Calculated properties

1. ZnInGaO4 (indium gallium zinc oxide) (R3m), P on the In site (PIn), ordered approximant, net defect charge +2 e: HSE06 (remark: its small supercell probably lowers the symmetry) nearest-neighbor P–O distance (2 O atoms) 1.76 Å, P–O stretching force constant for the 2 nearest O neighbors 1.9 eV/Å², 3rd to 4th shortest P–O interatomic distance 1.78 Å, radial force constant per pair for the 3rd to 4th shortest P–O distances 1.3 eV/Å², distance between P and its 5th closest O neighbour 1.78 Å, bond-stretching force constant k between P and its 5th closest O atom 0.7 eV/Å²